Calculated properties

[GGA-PBEsol] W diffusion along the Σ11 (113)[1-10] symmetric tilt grain boundary in bcc Mo (remark: the same calculation in r2SCAN missed its lab check): segregation energy from the energetically most favorable site in bulk molybdenum (negative if exothermic) = 0.01 eV